DFT results

formula & symmetry & functional & formation energy from the elements [eV atom⁻¹] \\
\hline
Ag3AlB8 & P6/mmm & DFT (r2SCAN) & 0.33 \\